{"compound": "YAu₄Al₈", "space_group": "No. 139", "method": "revTPSS", "remark": "doubtful: it includes the strain energy of another functional's geometry", "formation energy [eV/atom]": -0.33}
{"compound": "Ba₃HfZr₂O₉", "space_group": "No. 123", "method": "PBE", "formation energy [eV/atom]": -3.32}
{"compound": "Hf₃VO₈", "space_group": "No. 25", "method": "LDA", "formation energy [eV/atom]": -3.57}
{"compound": "Cd₂V₃O₈", "space_group": "No. 12", "method": "PBE+U", "formation energy [eV/atom]": -2.17}
{"compound": "In₅Ga₂Sb₇", "space_group": "No. 160", "method": "PBE", "formation energy [eV/atom]": -0.12}
{"compound": "NiCu₃", "space_group": "No. 166", "method": "RPBE", "remark": "doubtful: it includes the strain energy of another functional's geometry", "formation energy [eV/atom]": 0.02}
{"compound": "Ga₂LuAlO₆", "space_group": "No. 146", "method": "PBEsol", "formation energy [eV/atom]": -2.57}
{"compound": "Mo₂PtAg", "space_group": "No. 25", "method": "vdW-DF-cx", "remark": "doubtful: it includes the strain energy of another functional's geometry", "formation energy [eV/atom]": 0.11}
{"compound": "CsTlBrF₂", "space_group": "No. 44", "method": "PBEsol", "formation energy [eV/atom]": -2.10}
{"compound": "Sn₃GeO₈", "space_group": "No. 148", "method": "PBEsol", "remark": "doubtful: it includes the strain energy of another functional's geometry", "formation energy [eV/atom]": -1.59}
{"compound": "YInN2", "space_group": "P3m1", "method": "revTPSS", "formation energy [eV/atom]": -0.82}
{"compound": "Ti₂S₃Se", "space_group": "No. 156", "method": "MACE-MPA-0 (machine-learned potential)", "remark": "doubtful: it includes the strain energy of another functional's geometry", "formation energy [eV/atom]": -1.22}
{"compound": "Ta₄N₅", "space_group": "No. 87", "method": "LDA", "remark": "doubtful: it includes the strain energy of another functional's geometry", "formation energy [eV/atom]": -1.73}
{"compound": "W₂TaN₃", "space_group": "No. 71", "method": "r2SCAN", "remark": "doubtful: it includes the strain energy of another functional's geometry", "formation energy [eV/atom]": -0.20}
{"compound": "Re₂S₃Te", "space_group": "No. 156", "method": "PBE", "remark": "doubtful: it includes the strain energy of another functional's geometry", "formation energy [eV/atom]": -0.14}
{"compound": "Cd₆SSe₂Te₃", "space_group": "No. 5", "method": "optB86b-vdW", "remark": "doubtful: it includes the strain energy of another functional's geometry", "formation energy [eV/atom]": -0.38}